Q: What does r2SCAN+rVV10 with HSE06 band edges give for P6/mmm BaAg5(11-21) on F-43m BeS(110) (remark: this method failed a lab check: a barrier's change between two metals on one substrate)?
A: The barrier height ΦBn is 1.50 eV and the barrier height ΦBp is 2.58 eV.

Task: estimate the r2SCAN+rVV10 with HSE06 band edges result for NaCl(110) with a Ti(0001) overlayer.
Answer: barrier height ΦBn 1.17 eV

Task: estimate the r2SCAN+rVV10 with HSE06 band edges result for Mg-terminated KMgF3(001) with a Nb(110) overlayer.
Answer: barrier height ΦBn 3.30 eV

Q: What does r2SCAN+rVV10 with HSE06 band edges give for TiO2-terminated SrTiO3(001) with a Pb(001) overlayer?
A: The barrier height ΦBn is 0.32 eV.

Task: estimate the r2SCAN+rVV10 with HSE06 band edges result for single-layer MoSi2N4 contacted by Pt(111) (remark: this method failed a lab check: a barrier's change between two contacts, against spectra).
Answer: barrier height ΦBn 1.414 eV and barrier height ΦBp 0.963 eV

Q: What does r2SCAN with HSE06 band edges give for TaNi2Ga on 3C-SiC(110) (remark: this method failed its lab check)?
A: The barrier height ΦBn is 0.79 eV and the barrier height ΦBp is 1.44 eV.

Task: estimate the r2SCAN with HSE06 band edges result for TiPt8 on an AlGaAs2(001) substrate (remark: this method failed its lab check).
Answer: barrier height ΦBn 1.02 eV and barrier height ΦBp 0.72 eV

Q: What does r2SCAN with HSE06 band edges give for Sb on a SiGe(110) substrate?
A: The barrier height ΦBn is 0.63 eV and the barrier height ΦBp is 0.40 eV.

Task: estimate the r2SCAN with hybrid band edges result for amorphous In0.8Nb0.2O1.7 on 4H-SiC (remark: a learned potential made the glass; this method failed a lab check: barrier for electrons).
Answer: conduction-edge offset (In0.8Nb0.2O1.7 relative to 4H-SiC) -1.863 eV

Task: estimate the r2SCAN meta-GGA result for interfacial Bi_Si in the C49-TiSi2(131)/Si(111) contact (impurity sheet density 1.3×10¹⁴ cm⁻²) (remark: an idealized interface; this method failed its lab check).
Answer: electron barrier height 0.53 eV and hole Schottky barrier height 0.25 eV

Q: What does r2SCAN+rVV10 with HSE06 band edges give for P42/mnm MoO2(100) on C2/m Lu2Si2O7(110) (remark: this method failed a lab check: a barrier's change between two metals on one substrate)?
A: The barrier height ΦBn is 3.41 eV and the barrier height ΦBp is 3.31 eV.

Task: estimate the r2SCAN with HSE06 band edges result for TaIr3 on an InAlAs2(110) substrate (remark: this method failed its lab check).
Answer: barrier height ΦBn 0.48 eV and barrier height ΦBp 0.88 eV

Task: estimate the r2SCAN+rVV10 with HSE06 band edges result for P-3m1 Ta2C(10-10) on Fm-3m CaO(100) (remark: this method failed a lab check: a barrier's change between two metals on one substrate).
Answer: barrier height ΦBn 0.65 eV and barrier height ΦBp 4.67 eV

Task: estimate the r2SCAN with HSE06 band edges result for LaSn3 on a ZnO(0001) substrate (remark: this method failed its lab check).
Answer: barrier height ΦBn -0.94 eV and barrier height ΦBp 3.43 eV

Task: estimate the r2SCAN+rVV10 with HSE06 band edges result for Ba2MgWO6(110) [Fm-3m] with a MgPd(110) [Pm-3m] overlayer (remark: this method failed a lab check: a barrier's change between two metals on one substrate).
Answer: barrier height ΦBn 0.43 eV and barrier height ΦBp 3.86 eV

Q: What does r2SCAN+rVV10 with HSE06 band edges give for I4/m Nb4N5(001) on P4/nmm BaHI(001) (remark: this method failed a lab check: a barrier's change between two metals on one substrate)?
A: The barrier height ΦBn is 0.31 eV and the barrier height ΦBp is 3.19 eV.

Task: estimate the r2SCAN with HSE06 band edges result for Tb on a ZnTe(110) substrate (remark: this method failed a lab check: a barrier's change between two contacts on one III–V crystal; this method failed a lab check: a barrier's change between two nitrides or other such compounds on Si or Ge; 4f levels left out).
Answer: barrier height ΦBn 0.75 eV and barrier height ΦBp 1.21 eV

Task: estimate the r2SCAN with HSE06 band edges result for LaCu2 on an α-Ga2O3(0001) substrate (remark: this method failed its lab check).
Answer: barrier height ΦBn -0.04 eV and barrier height ΦBp 4.66 eV

Task: estimate the r2SCAN with hybrid band edges result for an a-CaO/GaN gate stack (remark: a learned potential made the glass; this method failed a lab check: barrier for electrons).
Answer: conduction-edge offset (CaO relative to GaN) 1.031 eV
In the lab, the interface of GaN with CaO shows a conduction band offset of 2.5 eV (CaO's edge is the higher, film, XPS).

Task: estimate the r2SCAN+rVV10 with HSE06 band edges result for corundum-structured Al2O3(11−20) with a Nb(110) overlayer.
Answer: barrier height ΦBn 3.01 eV

Task: estimate the r2SCAN with HSE06 band edges result for Sc3CoC4 on a SiGe(001) substrate (remark: this method failed its lab check).
Answer: barrier height ΦBn 0.42 eV and barrier height ΦBp 0.61 eV

Q: What does r2SCAN+rVV10 with HSE06 band edges give for La-terminated La2SiO5(010) with a Pt(111) overlayer?
A: The barrier height ΦBn is 3.36 eV.

Task: estimate the r2SCAN+rVV10 with HSE06 band edges result for Au(001) on HfO2(210) (polar orthorhombic hafnia structure).
Answer: barrier height ΦBn 3.29 eV
In the lab, Au on HfO2 shows a Schottky barrier for electrons of 3.7 eV (ALD film on (100) Si, internal photoemission).

Q: What does r2SCAN+rVV10 with HSE06 band edges give for Na(110) on HfO2(100) (polar orthorhombic hafnia structure)?
A: The barrier height ΦBn is 1.24 eV.